Computed values

DFT-r2SCAN gives Mg substituting for Si at the (110) twin boundary in MnP-type NiSi (most stable site, one solute atom per 0.68 nm²) a nearest Ni neighbour distance from the Mg solute of 2.46 Å, a nearest Si neighbour distance from the Mg solute of 2.55 Å, a q_Bader of the Mg solute of 1.60 e and a magnesium solute atomic volume from Voronoi analysis of 13.2 Å3.